Simulation summary

Crystal, Space group, Method, Average volume per atom [Å^3/atom]
Sc2WO6, P321, r2SCANh, 11.6